DFT results

PBEsol predicts that a slab cut parallel to the (010) plane of intermetallic PtAg₃ (~8 Å thick ({110} of the parent cubic lattice), outermost Ag replaced by Cd) has a work function of 4.09 eV.
HSE06 gives Ag substituting for Pt (8-fold site) in YPt3As (I4mm) (1 in 15) a density of states within about 0.4 eV of the Fermi level of 0.363 states/eV per atom.
LDA predicts that SrPb₄Se₄S (No. 71) (remark: doubtful: it includes the strain energy of another functional's geometry) has an energy of mixing from SrPb4Se5 and SrPb4S5 in the Immm structure of 1.922 meV/atom.
optB88-vdW predicts that the (111) face of L12-ordered CoPt₃ (4.4 Å thick film) has a density of states within about 0.2 eV of the Fermi level of 1.532 states/eV per atom, a spin polarisation near the Fermi level of -45.42 % and a largest spin moment on one atom of 2.068 μB.
LDA predicts that a substitutional Fe impurity at the Ti site (FeTi) in ordered Zr₀.₅Ti₀.₅Se₀.₅Te₁.₅ (No. 6) (Fe doping level: 25%) has a density of states within about 0.4 eV of the Fermi level of 0.548 states/eV per atom, a spin polarisation near the Fermi level of -9.77 %, a net spin moment of the cell of 2.64 μB and a largest spin moment on one atom of 2.471 μB.
PBEsol predicts that a neutral Se vacancy (next to 4 Sr and 2 Y) in Sr4YSe5 (I4/m) (30-atom cell, from the pure elements) has a formation energy of 4.49 eV.
HSE06 predicts that the (010) face of beryllium cadmium mercury telluride (BeCdHgTe₃) (No. 8) (10.9 Å thick film) has a theoretical smallest direct gap of 2.042 eV.
r2SCAN predicts that N substituting for O (site 3 of 4) in CaZrTi2O7 (C2) (1 in 21) has a substitution energy of 5.43 eV.
LDA gives intermetallic Ni₂Cu₃Ag₃Al₂ (No. 6) a density of states within about 0.4 eV of the Fermi level of 0.658 states/eV per atom and a largest spin moment on one atom of 0.007 μB.
r2SCAN gives Mg₂Zn₃S₃O₂ (No. 1) a volume of 16.5 Å³/atom.
PBEsol predicts that the (101̄0) face of hafnium chromium phosphide (HfCrP) (No. 189) (17.0 Å thick film) has a work function of 4.02 eV.
r2SCAN predicts that the (100) face of intermetallic IrAu₂Zn₅ (No. 139) (10.0 Å thick film) (remark: doubtful: the cells may differ in a second way, such as a distortion that only some of them made, so their differences needn't come from the stated change) has a surface energy of 1.25 J/m2.
LDA gives a two-dimensional crystal of lead bismuth sulfide (Pb₂Bi₂S₅) (No. 164) (1-layer slab) a theoretical band gap of 0.80 eV.
r²SCAN+D3(BJ) predicts that Mo₃Re₂S₇Te₃ (No. 8) has a lattice constant a of 13.14 Å, a lattice constant b of 3.219 Å, a lattice constant c of 15.05 Å, a density of 6.945 g/cm³, a mean distance to the nearest neighbour of 2.437 Å and a β of the conventional cell of 107.9 °.
r2SCAN gives the (100) face of Ca₂ZnNAs (No. 11) (6.3 Å thick film) a mean distance to the nearest neighbour of 2.246 Å, a distance between the film's outermost nuclei of 4.079 Å and a shortest distance between two atoms of 1.915 Å.
TPSS predicts that BeSnPBi (No. 9) has a density of states within about 0.4 eV of the Fermi level of 0.061 states/eV per atom.